DFT results

AM05 gives Al5P2As3 (space group Imm2) (on the lattice of Ga5P2As3) a calculated direct gap E_g,dir of 1.379 eV.

DFT (LDA) predicts that AlInO₃ (space group No. 148) (in the unit cell of GaAlO₃) has a calculated direct gap E_g,dir of 4.122 eV.

HSE06+D3(BJ) gives WMoS3Te (space group P3m1) a calculated direct gap E_g,dir of 1.235 eV.

hybrid DFT (HSE06) predicts that O₄ScTa (space group No. 30) has a calculated direct gap E_g,dir of 5.293 eV.

B3LYP predicts that lonsdaleite Si ((101̄0) biaxial strain, ε = -3%) (remark: doubtful: the step to a band edge, which was taken from another method's bands, may not hold here) has a calculated direct gap E_g,dir of 1.844 eV. When unstrained Si (Fd-3m) is measured, the smallest direct gap is 3.4 eV (298 K, at Γ).

hybrid DFT (HSE06) predicts that Al₃In₃P₂Sb₄ (space group No. 156) (external pressure of 1.5 GPa) has a calculated direct gap E_g,dir of 0.248 eV.

HISS gives Ga₃In₄P₇ (space group No. 160) a calculated direct gap E_g,dir of 1.874 eV.

r2SCAN+D3(BJ)-ATM predicts that La₂Se₄Sn (space group No. 12) has a calculated direct gap E_g,dir of 1.646 eV.

HSE12 predicts that Si₃Sn (space group No. 10) has a calculated direct gap E_g,dir of 0.823 eV.

DD-r2SCANH gives BiCl₆In₂Rb (space group No. 146) a calculated direct gap E_g,dir of 4.752 eV.

RS-DDH gives AsO₃Y (space group No. 160) (in the unit cell of InAsO₃) a calculated direct gap E_g,dir of 6.890 eV.

MVS gives In3GaTe2Se2 (space group R3m) (+2.25% shear strain between [1-100] and [11-20]) a calculated direct gap E_g,dir of 0.892 eV.